* amorphous In-Ga-Zn oxide (In:Ga:Zn = 1:3:2), O atom (bonded to 2 Ga and 1 Zn at 1.82 to 1.99 Å), defect-free, quenched sample 5: HSE06 on r²SCAN geometries (remark: such values missed their lab check; a learned potential made the glass) oxygen-17 quadrupolar coupling C_Q 4.60 MHz
* a-InGaZnO4 obtained at a quenching rate of 270 K ps⁻¹, Zn atom (bonded to 4 O; 3.86 Å from the defect) at an O vacancy (charge 0; the missing O was bonded to 2 In and 1 Ga; nearest metals In at 1.0 Å, In at 2.2 Å, Ga at 2.9 Å, Ga at 3.4 Å and Zn at 3.7 Å): r2SCAN (remark: not checked against measurements; a learned potential made the glass; the structure isn't a minimum in HSE06; with the core hole its sign may differ) initial-state Zn 1s core-level binding energy shift relative to the Zn average in the defect-free film 0.39 eV, initial-state Zn 1s core-level binding energy shift relative to the same atom in the defect-free structure 0.12 eV
* gas-phase reaction Hf(vinyl)4 → HfH(vinyl)3 + C2H2: transition-state theory on r²SCAN-D4//ωB97M-V (remark: not checked against measurements; the saddle lies below the separated products) log10 of the first-order rate coefficient at the high-pressure limit, in s⁻¹, at 200 °C -6.7, log10 of the first-order rate coefficient at the high-pressure limit, in s⁻¹, at 300 °C -3.2, log10 of the first-order rate coefficient at the high-pressure limit, in s⁻¹, at 400 °C -0.7
* amorphous 5:1:3 indium-gallium-zinc oxide, O atom (bonded to 2 In and 2 Zn; 2.78 Å from the defect) at interstitial H (charge -1; as H on metal; nearest metals In at 1.8 Å, In at 2.3 Å, In at 2.4 Å, Zn at 2.7 Å and In at 3.4 Å): HSE06 on r²SCAN geometries (remark: such values missed their lab check; a learned potential made the glass; usually not the lowest form at this charge; includes a lasting rearrangement of the glass) oxygen-17 quadrupolar coupling C_Q 1.06 MHz